Formula; Case; Method; Remark; Shortest As-Si distance from the solute [Å]; Shortest As-Mo distance from the solute [Å]; Shortest As-C distance from the solute [Å]; Bader charge of the As solute [e]; Voronoi volume of the As solute [Å³]
As substituting for Si at the coincidence interface of tetragonal MoSi2(110) with bilayer graphene; energetically preferred site, 0.71 nm² of interface per solute atom, supercell of 4:13 surface unit cells, rotated 13.9°, graphene strain 2.1% and 1.8%; r2SCAN+rVV10; an idealized interface, with no sites tried inside the graphene; 2.59; 2.62; 3.13; -0.47; 17.4